{"formula": "a-InGaZnO4 obtained at a quenching rate of 270 K ps⁻¹", "case": "O atom (bonded to 1 In, 1 Ga and 2 Zn; 3.94 Å from the defect) at interstitial H (charge -1; as a hydroxyl; nearest metals Zn at 2.6 Å, In at 2.7 Å, In at 2.7 Å, In at 2.7 Å and In at 2.9 Å)", "xc": "r²SCAN", "remark": "such values missed their lab check; a learned potential made the glass; it may ionize in a larger cell; metals trap two of the electrons, and in HSE06 such forms are almost never as stable as charge +1", "quadrupole coupling C_Q of ¹⁷O [MHz]": -2.66, "field-gradient asymmetry η": 0.69}